Calculated properties

Q: What does DFT-r2SCAN give for an In atom (bonded to 5 O; to 6 O without the defect; 2.42 Å from the defect) at an O vacancy (charge 0; the missing O was bonded to 3 In; nearest metals In at 1.9 Å, In at 2.1 Å, In at 2.4 Å, Ga at 3.3 Å and Ga at 3.6 Å) in low-density amorphous InGaZnO4 (4.75 g/cm³) (remark: not checked against measurements; a learned potential made the glass; with the core hole its sign may differ)?
A: The initial-state contribution to the In 1s binding energy shift from the average over In atoms in the defect-free film is 0.35 eV and the ΔE_B(In 1s, initial state) with respect to the same site in the defect-free cell is 0.68 eV.

Task: estimate the DFT-r2SCAN result for an In atom (bonded to 5 O; 3.53 Å from the defect) at an O vacancy (charge +2; the missing O was bonded to 3 In and 1 Ga; nearest metals In at 2.2 Å, Ga at 2.3 Å, In at 2.3 Å, In at 2.8 Å and Ga at 3.1 Å) in amorphous In-Ga oxide (In:Ga = 3:1) (remark: not checked against measurements; a learned potential made the glass; without the cell's charged background, about 0.2 eV higher per unit of positive charge; with the core hole its sign may differ).
Answer: initial-state contribution to the In 1s binding energy shift from the average over In atoms in the defect-free film 0.46 eV and ΔE_B(In 1s, initial state) with respect to the same site in the defect-free cell 0.26 eV

Task: estimate the DFT-r2SCAN result for an In atom (with a share of the trapped electrons; neighbours O at 2.12, 2.13, 2.22, 2.28 and 2.52 Å; nearest metal Zn at 2.67 Å; 1.97 Å from the defect) at an O vacancy (charge 0; the missing O was bonded to 2 In and 2 Zn; nearest metals In at 2.0 Å, Zn at 2.0 Å, Zn at 2.1 Å, In at 2.4 Å and Zn at 3.4 Å) in amorphous indium zinc oxide with an atomic In:Zn ratio of 1:2 (remark: not checked against measurements; a learned potential made the glass; it may ionize in a larger cell; with the core hole its sign may differ).
Answer: initial-state contribution to the In 1s binding energy shift from the average over In atoms in the defect-free film 0.21 eV and ΔE_B(In 1s, initial state) with respect to the same site in the defect-free cell 0.40 eV

Q: What does DFT-r2SCAN give for an In atom (bonded to 5 O and 1 H; to 6 O without the defect; 1.84 Å from the defect) at an O vacancy holding one H (charge +1; as H on metal; the missing O was bonded to 3 In and 1 Zn; nearest metals Zn at 2.2 Å, In at 2.2 Å, In at 2.3 Å, In at 2.3 Å and Zn at 3.4 Å) in amorphous indium zinc oxide with an atomic In:Zn ratio of 2:1 (remark: not checked against measurements; a learned potential made the glass; without the cell's charged background, about 0.2 eV higher per unit of positive charge; with the core hole its sign may differ)?
A: The initial-state contribution to the In 1s binding energy shift from the average over In atoms in the defect-free film is 0.36 eV and the ΔE_B(In 1s, initial state) with respect to the same site in the defect-free cell is 0.30 eV.

Task: estimate the DFT-r2SCAN result for an In atom (bonded to 6 O; 2.70 Å from the defect) at an O vacancy (charge +2; the missing O was bonded to 3 In and 1 Zn; nearest metals In at 2.1 Å, Zn at 2.1 Å, In at 2.3 Å, In at 2.7 Å and In at 3.3 Å) in amorphous In-Ga-Zn oxide (In:Ga:Zn = 2:1:2) (remark: not checked against measurements; a learned potential made the glass; without the cell's charged background, about 0.2 eV higher per unit of positive charge; with the core hole its sign may differ).
Answer: initial-state contribution to the In 1s binding energy shift from the average over In atoms in the defect-free film 0.57 eV and ΔE_B(In 1s, initial state) with respect to the same site in the defect-free cell 0.22 eV

Task: estimate the DFT-r2SCAN result for an In atom (bonded to 4 O and 1 H; to 4 O without the defect; 2.28 Å from the defect) at interstitial H (charge -1; as H on metal; nearest metals In at 1.9 Å, In at 2.3 Å, In at 2.9 Å, Ga at 3.1 Å and Ga at 3.4 Å) in non-crystalline In–Ga–Zn oxide with [In]:[Ga]:[Zn] = 10:1:1 (remark: not checked against measurements; a learned potential made the glass; usually not the lowest form at this charge; without the cell's charged background, about 0.2 eV higher per unit of positive charge; with the core hole its sign may differ).
Answer: initial-state contribution to the In 1s binding energy shift from the average over In atoms in the defect-free film 0.20 eV and ΔE_B(In 1s, initial state) with respect to the same site in the defect-free cell 0.10 eV

Task: estimate the DFT-r2SCAN result for an In atom (bonded to 5 O; 2.47 Å from the defect) at an O vacancy holding two H (charge +2; as one H on metal and a hydroxyl; the missing O was bonded to 3 In and 1 Zn; nearest metals Zn at 1.9 Å, In at 2.1 Å, In at 2.2 Å, In at 2.4 Å and In at 3.6 Å) in amorphous In-Ga-Zn oxide (In:Ga:Zn = 4:1:1) (remark: not checked against measurements; a learned potential made the glass; without the cell's charged background, about 0.2 eV higher per unit of positive charge; with the core hole its sign may differ).
Answer: initial-state contribution to the In 1s binding energy shift from the average over In atoms in the defect-free film 0.80 eV and ΔE_B(In 1s, initial state) with respect to the same site in the defect-free cell 0.17 eV

Task: estimate the DFT-r2SCAN result for an In atom (bonded to 4 O; to 5 O without the defect; 2.58 Å from the defect) at an O vacancy holding one H (charge +1; as H on metal; the missing O was bonded to 3 In and 1 Ga; nearest metals In at 1.9 Å, In at 2.2 Å, In at 2.6 Å, Ga at 2.7 Å and In at 3.8 Å) in amorphous In-Ga-Zn oxide (In:Ga:Zn = 3:2:1) (remark: not checked against measurements; a learned potential made the glass; without the cell's charged background, about 0.2 eV higher per unit of positive charge; with the core hole its sign may differ).
Answer: initial-state contribution to the In 1s binding energy shift from the average over In atoms in the defect-free film 0.56 eV and ΔE_B(In 1s, initial state) with respect to the same site in the defect-free cell 0.23 eV

Q: What does DFT-r2SCAN give for an In atom (bonded to 5 O; to 4 O without the defect; 2.74 Å from the defect) at interstitial H (charge -1; as a hydroxyl; nearest metals Zn at 2.3 Å, Ga at 2.3 Å, Zn at 2.6 Å, Zn at 2.7 Å and In at 2.7 Å) in non-crystalline In–Ga–Zn oxide with [In]:[Ga]:[Zn] = 4:2:3 (remark: not checked against measurements; a learned potential made the glass; metals trap two of the electrons, and in HSE06 such forms are almost never as stable as charge +1; without the cell's charged background, about 0.2 eV higher per unit of positive charge; with the core hole its sign may differ)?
A: The initial-state contribution to the In 1s binding energy shift from the average over In atoms in the defect-free film is -0.15 eV and the ΔE_B(In 1s, initial state) with respect to the same site in the defect-free cell is -0.22 eV.

Task: estimate the DFT-r2SCAN result for an In atom (neighbours O at 2.12, 2.23, 2.25, 2.25 and 2.32 Å; H at 1.78 Å; nearest metal Zn at 3.06 Å; 1.78 Å from the defect) at interstitial H (charge -1; as H on metal; nearest metals In at 1.8 Å, In at 2.0 Å, In at 2.8 Å, In at 3.0 Å and In at 3.4 Å) in non-crystalline In–Ga–Zn oxide with [In]:[Ga]:[Zn] = 3:1:2 (remark: not checked against measurements; a learned potential made the glass; usually not the lowest form at this charge; includes a lasting rearrangement of the glass; without the cell's charged background, about 0.2 eV higher per unit of positive charge; with the core hole its sign may differ).
Answer: initial-state contribution to the In 1s binding energy shift from the average over In atoms in the defect-free film 0.02 eV and ΔE_B(In 1s, initial state) with respect to the same site in the defect-free cell -0.14 eV

Task: estimate the DFT-r2SCAN result for an In atom (bonded to 5 O; 3.91 Å from the defect) at an O vacancy holding two H (charge 0; as two H on metals; the missing O was bonded to 2 In and 1 Zn; nearest metals Zn at 1.9 Å, In at 2.0 Å, In at 2.1 Å, In at 3.1 Å and In at 3.4 Å) in amorphous indium zinc oxide with an atomic In:Zn ratio of 1:1 (remark: not checked against measurements; a learned potential made the glass; includes a lasting rearrangement of the glass; with the core hole its sign may differ).
Answer: initial-state contribution to the In 1s binding energy shift from the average over In atoms in the defect-free film -0.20 eV and ΔE_B(In 1s, initial state) with respect to the same site in the defect-free cell 0.05 eV

Q: What does DFT-r2SCAN give for an In atom (bonded to 5 O; to 6 O without the defect; 3.77 Å from the defect) at an O vacancy holding one H (charge -1; as H on metal; the missing O was bonded to 1 In and 2 Ga; nearest metals In at 1.5 Å, Ga at 1.7 Å, Ga at 2.7 Å, Ga at 3.5 Å and In at 3.7 Å) in amorphous indium gallium oxide with an atomic In:Ga ratio of 1:1 (remark: not checked against measurements; a learned potential made the glass; metals trap two of the electrons, and in HSE06 such forms are almost never as stable as charge +1; without the cell's charged background, about 0.2 eV higher per unit of positive charge; with the core hole its sign may differ)?
A: The initial-state contribution to the In 1s binding energy shift from the average over In atoms in the defect-free film is -0.28 eV and the ΔE_B(In 1s, initial state) with respect to the same site in the defect-free cell is 0.14 eV.